DFT results

| Crystal | Symmetry | System | Functional | Remark | Result |
|---|---|---|---|---|---|
| α-quartz SiO₂ | - | defect pair of Al at the Si position and As at the Si position (AlSi–AsSi), M_tot = 0 μ_B at q = 0, M_tot = 1 μ_B at q = -1 | DD-r²SCAN + one-dimensional multiphonon theory with HSE06 coupling | one charge is never the lowest (negative U); near or past the s-wave limit, so it only shows fast capture; such values missed their lab check badly, and real capture can be far faster | σn(T = 300 K) for direct multiphonon capture of an electron at a defect of charge 0 1.2e-13 cm² |
| complex of one nitrogen vacancy and 2 fluorine atoms near the interface of Al₂O₃ on Al₀.₂₅Ga₀.₇₅N(0001) | - | depth 1.5 Å in the Al₀.₂₅Ga₀.₇₅N, Ga-polar (0001) face against Al₂O₃, interface 1 | r2SCAN | one site in one model; shallow levels aren't counted; includes a wider rearrangement of the stack | equilibrium charge state with EF = E_VBM of Al₀.₂₅Ga₀.₇₅N 1 e; lowest-energy charge state with the Fermi level at the Al₀.₂₅Ga₀.₇₅N CBM -1 e |
| HfZrO4 | Pc | Al on Hf's site next to interstitial H, polar orthorhombic phase, Hf and Zr in alternate (001) planes, charge -1, spin 1/2, about C1 symmetry, nucleus: Zr with 7 O at 2.06 to 2.48 Å, with the most spin | r²SCAN on HSE06 geometries | hardly checked against measurements for such a metal; this charge is never the stable one; much of the isotropic part may be the PAW potential's error; the isotropic part is numerically unsure by about 3 MHz; the orbital term is left out, and may be large; the isotropic part lacks core polarization; in a test radical the isotropic part was over 25% off the all-electron value | isotropic ⁹¹Zr HFCC 56.5 MHz |
| Al₂O₃ on In₀.₅Ga₀.₅As(001) with As termination | - | As atom (bonded to 1 Ga at 2.42 Å, 1 Al at 2.47 Å and 1 In at 2.66 Å; 5.5 Å from the defect's centre; 1.0 Å into the In0.5Ga0.5As from the interface) at a regular As-As bond with added 2 H (charge 0; 1.2 Å into the In0.5Ga0.5As from the interface) in a stack | r²SCAN ΔSCF on HSE06 geometries | atoms' shifts narrowly missed their lab check; one small model of the interface; the alloy is an ordered stand-in; atoms move off their sites | shift in the arsenic 3d core-electron binding energy from its mean inside the pristine In₀.₅Ga₀.₅As -0.37 eV |
| pristine GaN(101̄0) | - | ordered monolayer of the carboxylic acid C7HF5O2 (R-COOH → RCOO* + H*, R = pentafluorophenyl, H* on a surface anion), Γ = 2.43 molecules nm⁻², 2/cell | rev-vdW-DF2 | this kind of calculation missed its lab check; such tilts were far too large | average angle between the molecular tails and the surface normal 60.5 degrees |
| cubic Fe | Im3̄m, cubic | shear plane (110), shear direction [001], remaining stresses zero | PBEsol | - | minimum phonon frequency over q-points commensurate with a small supercell at a shear strain of 14% (excluding acoustic modes at Γ, imaginary given as negative) 4.45 THz; minimum phonon frequency over q-points commensurate with a small supercell at a shear strain of 21% (excluding acoustic modes at Γ, imaginary given as negative) 3.17 THz |
| aqueous [MoO2(C2HO4)2(C2O4)]²⁻ | - | distorted octahedral, singlet, ligand bound by 4 carboxyl O, protonated at carboxyl O ×2; ligand, in any protonation state: oxalate | B3LYP-D4/C-PCM with no outer waters | - | highest harmonic vibrational frequency 3584 1/cm |
| amorphous mixed oxide of indium, gallium and zinc in the atomic proportions 1:4:1 | - | Ga atom (bonded to 4 O; 2.30 Å from the defect) at an O vacancy with one H 3.1 Å away (charge -1; as H on metal; the missing O was bonded to 3 Ga; the metals nearest to the vacant site are Ga at 1.6 Å, Ga at 2.3 Å, Ga at 2.6 Å, Ga at 3.0 Å and Zn at 3.2 Å) | r2SCAN | such values missed their lab check; a learned potential made the glass; it may ionize in a larger cell; metals trap two of the electrons, and in HSE06 such forms are almost never as stable as charge +1; includes a lasting rearrangement of the glass | ⁷¹Ga C_Q -14.4 MHz; EFG tensor asymmetry 0.74 |
| fragmentation of surface-bound Ti(CH₃)Cl₃ into surface-bound TiCl₃ and CH₃ on the Si-terminated (021) plane of C49-type TiSi₂ (a shortest, b longest) | - | - | r²SCAN+rVV10//rev-vdW-DF2 | the same calculation in rev-vdW-DF2 missed its lab check; an adsorbed state has a lower form, perhaps behind a barrier; DFT didn't follow the whole path | ETS − EIS, with the adsorbed reactant as initial state 0.43 eV |
| bilayer of ZrSSe (Se-Zr-S from the bottom) on ZrS₂ in AbC BaC stacking | - | stacking notation starts at the bottom, capitals mark anions, common in-plane lattice imposed on the layers | LDA | not checked against measurements | E_VBM − E_vac (top side) -5.858 eV; conduction band edge with respect to the vacuum level above the slab -5.578 eV |
| cubic GaAl₃P₄ | P4̄3m, cubic | Mg interstitial (Mgᵢ), ordered compound, μi set to the pure elements | r²SCAN with HSE06 band edges | a lower state may be missing; not checked against measurements | energy of defect formation with the Fermi level at the gap centre 1.18 eV; defect charge state q (EF at midgap) 2 e |
| In-Zn-O in the amorphous phase (In:Zn at. ratio 1:3) | - | Zn atom (bonded to 4 O; 3.99 Å from the defect) at an O vacancy with one H 3.5 Å away (charge -1; as H on metal; the missing O was bonded to 1 In and 3 Zn; the metals nearest to the vacant site are Zn at 1.5 Å, Zn at 2.0 Å, Zn at 2.1 Å, In at 2.1 Å and In at 3.5 Å) | r2SCAN | not checked against measurements; a learned potential made the glass; it may ionize in a larger cell; metals trap two of the electrons, and in HSE06 such forms are almost never as stable as charge +1; without the cell's charged background, about 0.2 eV higher per unit of positive charge; with the core hole its sign may differ | initial-state ΔBE(Zn 1s) vs. the Zn mean in the defect-free film -0.35 eV; initial-state Zn 1s core-level shift (CLS) from the same atom's binding energy in the pristine structure -0.20 eV |
| m-phase HfO₂ (P21/c) containing yttrium at 9.38% and vanadium at 9.38% of all cations | - | zero pressure, one Hf₂₆Y₃V₃O₆₄ SQS | r²SCAN+rVV10 | - | theoretical density 9.137 g/cm3; effective polar-mode frequency 313 1/cm |
| reaction in water from reactants Si(NH₂)₃(OSiF₃) and H₃PO₄ to products Si(OH)(NH₂)₃ and SiF₃(OP(O)(OH)₂) | - | in pure water, 1 M undissociated molecules, continuum solvation only | ωB97M-V/SMD//B3LYP-D4 | checked against only a few measurements | reaction free energy at 25 °C 34.4 kJ mol⁻¹; electronic reaction energy 35.5 kJ mol⁻¹ |
| m-HfO₂ | - | defect pair of Lu at the Hf position and an O-site vacancy (LuHf–VO), O site with Hf coordination number 3 and average bond distance 2.08 Å, supercell moment 0 μB for charge +1, 1 μB for charge 0, metastable atomic arrangement for charge 0 | HISS + one-dimensional multiphonon theory with HSE06 coupling | from an extrapolated curve; near or past the s-wave limit, so it only shows fast capture; such values missed their lab check badly, and real capture can be far faster | σn(T = 300 K) for direct multiphonon capture of an electron at a defect of charge +1 1e-14 cm² |
| bare Ge(100) surface with buckled (asymmetric) dimers ordered p(2×2) | - | reaction MgCp2 → Mg(C5H5)* + C5H5* (dissociative adsorption), 1.28 nm² simulation cell | r²SCAN+rVV10 | this method missed its lab check on barriers | transition-state energy relative to an intermediate 0.61 eV; ETS relative to separated reactants -0.75 eV; reverse barrier height with respect to an intermediate 0.43 eV; ΔE‡_overall, largest rise from any state to a subsequent one 0.61 eV |
| Ga-Zn-O in the amorphous phase (Ga:Zn at. ratio 1:1) | - | O atom (bonded to 2 Ga and 2 Zn; 3.68 Å from the defect) at interstitial H (charge +1; as a hydroxyl; nearest metals Ga at 2.4 Å, Zn at 2.4 Å, Ga at 3.0 Å, Zn at 3.1 Å and Zn at 3.5 Å) | r2SCAN | not checked against measurements; a learned potential made the glass; without the cell's charged background, about 0.2 eV higher per unit of positive charge; with the core hole its sign may differ | initial-state ΔBE(O 1s) vs. the O mean in the defect-free film 0.12 eV; initial-state O 1s core-level shift (CLS) from the same atom's binding energy in the pristine structure 0.23 eV |
| 4H-SiC(0001), with one OH on each top Si atom | - | band of the Si-O stretch of OH bonded to Hf and Si (2 modes per cell) at the reacting site after the step O-H* + Hf(NMe2)4 → O-Hf(NMe2)3* + HNMe2, 1.0 nm² cell | r²SCAN+rVV10 | an idealized termination; the product may have lower forms | mean internuclear distance r of the bonds taking part in the stretch 1.695 Å; interatomic force constant along the bond axis, from the Cartesian Hessian 17.3 eV/Å² |
| hexagonal La₂O₃ | P3̄m1, trigonal | Co at the La position (CoLa), M_tot = 2 μ_B at q = -2, M_tot = 1 μ_B at q = -3 | HSE06 | it has rearranged away from the named sites; a lower electronic state was found; a real capture probably passes through an excited state; such barriers missed their lab check, and real ones can be far lower | classical electron-capture energy barrier from the crossing of the configuration-coordinate curves, initial charge -2 0.13 eV; Marcus barrier for electron capture in charge state -2 0.13 eV |
| amorphous Si2N2O with 1.7 NH2, 3.4 OH and 3.4 NH per nm² | - | C atom (bonded to H, O and C, and to N of the surface) of intact adsorbed butanal, coverage 0.85 per nm² | r²SCAN+rVV10 | one small patch, and a learned potential made the glass; the surface is metastable, as it has a lower form | d(C–H) 1.10 Å; d(C–O) 1.42 Å; internuclear distance of the carbon-carbon bond 1.51 Å; d(C–N_surf) 1.47 Å; height h above the top non-H atom of the adsorbate-free slab 0.3 Å |
| reaction Ni(CH2CHCH2)(Cp)* → Ni(Cp)* + CH2CHCH2* on Ni-terminated δ-Ni2Si(100) (axes b < a < c) precovered with 22.9 Ni per nm² | - | periodic surface cell of 1.05 square nanometres | harmonic transition-state theory on rev-vdW-DF2 | this method missed its lab check on clean surfaces' barriers; the barrier may be too high, as the path starts above the reactants' lowest state; the program warned about an electronic state; no saddle was found on the path; may be too fast, as any rise to the separated fragments isn't counted | log10 γ at 300 °C, γ = reaction probability per gas-surface collision 0.0 |
| hexagonal VN | P6̄m2, hexagonal | vacancy-mediated Mn diffusion, substitutional on the V site, paired with a V vacancy, chemical potentials limited by the elemental phases or spontaneous vacancy formation, competing compounds neglected | optB86b-vdW on r²SCAN geometries | the same calculation in r2SCAN missed its lab check; diffusion in real samples may be far faster | activation energy of diffusion with equilibrium vacancies, V-rich 7.11 eV; activation energy of diffusion with equilibrium vacancies, N-rich 4.38 eV |
| bare amorphous InGaZnO4 | - | gain peak (mostly the umbrella of CH3 bonded to Ga) in the infrared difference spectrum (after less before, reacting groups only, field normal to the surface, 20 cm-1 line width) of the step AlMe2* → AlMe* + Me* (earlier: AlMe3 monomer dissociates at its bond to Me), 1.2 nm² cell | r²SCAN+rVV10 | not checked against measurements; one small patch, and a learned potential made the glass; the product may have lower forms | height-matched single-line IR intensity gained per simulation cell 5.0 km/mol |
| clean InP(110) surface | - | etch step XeF2(g) → 2 F (each on 1 In) + Xe (near the surface, with no covalent bond to it) (XeF2 breaking its Xe-F bond), in-plane supercell area: 1.47 nm2 | transition-state theory on HSE06-D3(BJ)//r²SCAN+rVV10 | not checked against measurements | common logarithm of the elementary-step rate constant in s⁻¹ at 25 °C, referenced to the adsorbed state 8.1; common logarithm of the elementary-step rate constant in s⁻¹ at 250 °C, referenced to the adsorbed state 10.3; common logarithm of the elementary-step rate constant in s⁻¹ at 600 °C, referenced to the adsorbed state 11.5 |
| amorphous In-Ga-Zn oxide (In:Ga:Zn = 3:2:1) | - | Ga atom (bonded to 4 O; 3.32 Å from the defect) at an O vacancy holding one H (charge -1; as H on metal; the missing O was bonded to 2 In, 1 Ga and 1 Zn; nearest metals Zn at 1.8 Å, Ga at 2.0 Å, In at 2.2 Å, In at 2.6 Å and In at 3.3 Å) | r2SCAN | not checked against measurements; a learned potential made the glass; it may ionize in a larger cell; metals trap two of the electrons, and in HSE06 such forms are almost never as stable as charge +1; includes a lasting rearrangement of the glass; without the cell's charged background, about 0.2 eV higher per unit of positive charge; with the core hole its sign may differ | initial-state ΔBE(Ga 1s) vs. the Ga mean in the defect-free film -0.08 eV; initial-state Ga 1s core-level shift (CLS) from the same atom's binding energy in the pristine structure 0.02 eV |
| GaMe3 adsorbed on GaAs(100)-(2×2), ending in As-S pairs | - | coverage 0.78 per nm², reacted: split into GaC2H6 (on As and S) and CH3 (on As), 1 Ga-C bond opened | RPBE-D3//r²SCAN+rVV10 | not checked against measurements; other products may be lower | reaction energy for chemisorption from the gas, with reaction at the surface (negative = exothermic) -1.81 eV |
| gas-phase oxidative addition Ru(cod)(CO)₂ + CH₃OH → RuH(CH₃O)(cod)(CO)₂ | - | cod: 1,5-cyclooctadiene | ωB97X-D3(BJ) | - | oxygen–hydrogen distance across the broken bond in the product 2.58 Å; Mayer bond order between the formerly bonded O and H atoms in the product 0.00; new Ru–O bond length in the product 2.09 Å; Mayer bond order (MBO) of the newly formed Ru–O bond in the product 0.62; new Ru–H bond length in the product 1.58 Å; Mayer bond order (MBO) of the newly formed Ru–H bond in the product 0.89 |
| atomic iodine adsorbed on the Ir(111) surface at a cyclopentadienyl precoverage of 1.9 nm⁻² | - | periodic surface cell of 1.61 square nanometres | r²SCAN+rVV10//rev-vdW-DF2 | the same calculation in rev-vdW-DF2 missed its lab check on clean surfaces; the layer has a lower arrangement that the search missed | adsorption energy, with more negative values meaning stronger binding -3.17 eV |
| gas-phase protolysis SiH3N(CH3)2 + (CH3)2NNH2 → SiH2(N(CH3)2)(NHN(CH3)2) + H2 | - | - | PW6B95-D3(BJ)//ωB97X-D3(BJ) | the same calculation in ωB97M-V missed its lab check on activation energies | 298 K activation enthalpy for the singlet channel measured from the separated-reactant asymptote 137.9 kJ mol⁻¹ |
| reaction Rh(acac)(cod)* → Rh(cod)* + acac* on Rh(211) precovered with 1.1 acac per nm² | - | 1.78 nm² cell, acac: acetylacetonate, cod: 1,5-cyclooctadiene | RPBE//rev-vdW-DF2 | the barrier may be far too high, as the path may not begin at the reactant's lowest pose | energy of the activated complex relative to the reactant in the gas phase 1.74 eV |
| single Pd adatom at a close-packed step on vicinal Ta(110) | - | - | transition-state theory on RPBE with PBEsol's prefactor | the same calculation in r2SCAN+rVV10 missed its lab check on barriers | k_edge per path for hopping along the step foot (T = 25 °C) 60000 s⁻¹; k_edge per path for hopping along the step foot (T = 100 °C) 2e+06 s⁻¹; k_edge per path for hopping along the step foot (T = 250 °C) 1.1e+08 s⁻¹; k_edge per path for hopping along the step foot (T = 400 °C) 9.6e+08 s⁻¹ |
| aqueous cleavage of the B-O bond of B(OH)F-OSi(OH)3 (a cluster model of borosilicate glass) by F⁻ with NH4⁺ | - | associative route in 1 M pre-associated etchant with 3 extra explicit solvent waters | r²SCAN-D4/SMD//B3LYP-D4 | this method missed its lab check; in ωB97M-V/SMD it lies below a neighboring minimum, so is no barrier from that side | G_rel of the 1st TS (forming B–F bond, 25 °C, zero at separated reactants) 2.3 kJ mol⁻¹; Gibbs free energy change from the isolated reactants to the second transition state (hydrogen transfer) at 25 °C 16.4 kJ mol⁻¹ |